r2SCAN+rVV10 gives Sr3LaGe4O12 (space group Im-3m) a minimum plasma energy over polarizations of 3.43 eV, a second-highest principal plasma energy divided by the highest of 1, a planar-surface αs of 61 %, a visible light transmittance of a film 10 nm thick of 98 %, a localized surface plasmon resonance quality factor −ε1/ε2 at 633 nm of 0.00 and a R(633 nm) of 0.00 %.